First-principles data

formula; space group; theory; volume per atom [Å³/atom]
SrCaPtAg; C2; optPBE-vdW; 27.0